First-principles data

DFT (r2SCAN) predicts that Nb$_2$Pd$_3$Be$_{12}$Ga$_2$ [R$\bar{3}$m] has a net magnetization of 0.0 μB/atom.
DFT (r2SCAN) predicts that Zr2NiAs2 [P63/mmc] has a net magnetization of 0.0 μB/atom.
r²SCAN+U+rVV10 gives MnVI5 [P-1] a net magnetization of 1.0 μB/atom.
DFT (r2SCAN) gives RaMn$_2$N$_2$ [I4/mmm] a net magnetization of 0.0 μB/atom.
DFT (PBEsol) gives NiBeSi [P$\bar{3}$m1] a net magnetization of 0.0 μB/atom.
r²SCAN+rVV10 predicts that HfFeRu4Ge2 [I41/amd, tetragonal] has a net magnetization of 0.5 μB/atom.
r²SCAN+U predicts that spinel MnIn$_2$O$_4$ has a net magnetization of 0.0 μB/atom.
DFT (r2SCAN) predicts that ZrTiBi [I4/mmm] has a net magnetization of 0.0 μB/atom.